In2Al3As5 (space group Imm2), (100) surface, 6.2 Å film by DFT-PBEsol → specific surface energy 0.74 J m⁻²
NiCoSi4 (space group C2/m, No. 12), (100) slab, 6.2 Å slab by DFT (LDA) (remark: doubtful: it includes the strain energy of another functional's geometry) → specific surface energy 1.58 J m⁻²